Calculated properties

1. monoclinic NaOH, +1% (001) biaxial strain: DFT-PBEsol (remark: doubtful) directional harmonic mean hole mass ⟨1/mh*⟩⁻¹ 1.296 mₑ
2. Ba2Sb2O5 (P21/c): PBEsol+D3(BJ) (remark: doubtful) directional harmonic mean hole mass ⟨1/mh*⟩⁻¹ 1.218 mₑ
3. LuCuH2F2 (R3m): DFT (LDA) directional harmonic mean hole mass ⟨1/mh*⟩⁻¹ 0.792 mₑ
4. Cd6S3Se2Te (P3m1): TASK directional harmonic mean hole mass ⟨1/mh*⟩⁻¹ 0.411 mₑ